First-principles data

1. c-indium sesquioxide, Al–Mg defect pair (Al(In)–Mg(In)), charge 0, spin 1/2, on the In site with 6 O at a mean 2.18 Å and the In site with 6 O at a mean 2.19 Å, about C1 symmetry, nucleus: In with 6 O at 2.10 to 2.26 Å, 3.93 Å from the atom with the most spin: r2SCAN on HSE06 geometries (remark: a lower, rearranged state exists; the isotropic part lacks core polarization) A_iso(¹¹⁵In) -39.9 MHz, b(¹¹⁵In) (A∥ = a + 2b) 0.26 MHz